GePt6Si2 in No. 69; PET-OMAD-S (machine-learned potential); lowest optical-branch frequency at the BZ center (negative for an imaginary mode) 52.88 cm-1